InGaZnO4 (IGZO) (space group No. 10), defect pair of a vacant Ga site and H at an interstitial site, Ga and Zn ordered in rows, charge -1, spin 1/2, about C1 symmetry, nucleus: In with 6 O at 2.12 to 2.26 Å, 4.76 Å from the atom with the most spin
functional: PBEsol on HSE06 geometries
remark: this charge is never the stable one
quadrupolar coupling constant C_Q of ¹¹⁵In: 178 MHz
spin density integrated over the atom's Voronoi cell: 0.000 electrons

Sb-doped monoclinic Hf0.5Zr0.5O2 (P21/c) with Sb on 18.8% of cation sites and charge-compensating vacancies on 4.69% of O sites, stress-free, one quasi-random Hf13Zr13Sb6O61 cell
functional: r²SCAN+rVV10
Z*(Sb), mean: 4.12 e
Z*(Hf), mean: 5.24 e
Z*(Zr), mean: 5.39 e
Z*(O), mean: -2.67 e